First-principles data

Formula  Symmetry  Functional  Calculated energy band gap [eV]
K2MnI2Br4  C2/m  HSE06 hybrid DFT  0.0
RbLi₂(NH₂)₃  Cmcm  HSE06 hybrid DFT  3.5
SnGe₂As₄  P-42m  HSE06 hybrid DFT  0.5
Au3In2Ge  Cmc21  r2SCAN meta-GGA  0.0